Computed values

* GdPt2AgZn2 [Imm2], +2.4% biaxial strain in the (001) plane, other dimensions held: PET-OMat-S (machine-learned potential) elastic strain energy 14.58 meV per atom, mean in-plane stress σ_∥ (positive = tensile) 5.048 GPa
* NiAuSn8 [C222], +2% biaxial strain in the (001) plane, other dimensions held: r2SCAN meta-GGA (remark: doubtful) elastic strain energy 8.528 meV per atom
* ZrTi2VC4 [Pmmm], -1.2% biaxial strain in the (001) plane: GFN1-xTB (tight binding) elastic strain energy 4.113 meV per atom, mean in-plane stress σ_∥ (positive = tensile) -5.886 GPa
* wurtzite InAs [P63mc], -0.5% biaxial strain in the (0001) plane: r2SCAN meta-GGA elastic strain energy 0.608 meV per atom, mean in-plane stress σ_∥ (positive = tensile) -0.636 GPa
* BaCaTi2O6 [Imm2], +1% biaxial strain in the (001) plane: MACE-MPA-0+D3(BJ) (machine-learned potential) elastic strain energy 2.687 meV per atom, mean in-plane stress σ_∥ (positive = tensile) 3.454 GPa
* In3GaAl2Sb6 [P-4m2], -2% biaxial strain in the (001) plane: DFT (PBEsol) (remark: doubtful) elastic strain energy 5.737 meV per atom
* WTiO4 [Cmmm], +1.2% uniaxial strain along [100]: CHGNet 0.3.0 (machine-learned potential) (remark: doubtful: it relaxed to a cell whose proportions differ from the given one's by over 8%) elastic strain energy -0.255 meV per atom, applied uniaxial stress (σ > 0 for tension) 0.148 GPa
* o-hafnia [Pca2_1], -2.4% biaxial strain in the (001) plane: PET-OMAD-S (machine-learned potential) elastic strain energy 19.64 meV per atom, mean in-plane stress σ_∥ (positive = tensile) -12.44 GPa
* hexagonal GST-147 [P-3m1], +1% biaxial strain in the (0001) plane: rev-vdW-DF2 elastic strain energy 1.355 meV per atom, mean in-plane stress σ_∥ (positive = tensile) 0.679 GPa
* ZrTiNbN3 [P3m1], +3.6% shear strain between [11-20] and [0001]: PET-OMat-S (machine-learned potential) elastic strain energy 7.505 meV per atom, σ_shear 6.105 GPa
* magnesium metagermanate [R32], +1.6% biaxial strain in the (11-20) plane: rigid-ion Morse (force field) elastic strain energy 5.642 meV per atom, mean in-plane stress σ_∥ (positive = tensile) 5.613 GPa
* TaNb2WC4 [Pmm2], +1.5% biaxial strain in the (001) plane: MACE-MPA-0 (machine-learned potential) elastic strain energy 9.015 meV per atom, mean in-plane stress σ_∥ (positive = tensile) 8.372 GPa
* LuYNi2In [Amm2], +3% biaxial strain in the (100) plane, other dimensions held: MACE-MPA-0 (machine-learned potential) elastic strain energy 18.89 meV per atom, mean in-plane stress σ_∥ (positive = tensile) 4.613 GPa
* ordered PbHf0.5Zr0.5O3 [R3m], +1.2% biaxial strain in the (11-20) plane: DFT (PBE) elastic strain energy 2.500 meV per atom, mean in-plane stress σ_∥ (positive = tensile) 2.439 GPa
* rhombohedral bismuth ferrite [R3c], -3% uniaxial strain along [1-100], other dimensions held: CHGNet 0.3.0 (machine-learned potential) elastic strain energy 5.960 meV per atom, applied uniaxial stress (σ > 0 for tension) -5.066 GPa
* ordered Ga0.5Al0.5Sb [R3m], -1% biaxial strain in the (0001) plane: DFT-LDA elastic strain energy 2.249 meV per atom, mean in-plane stress σ_∥ (positive = tensile) -1.306 GPa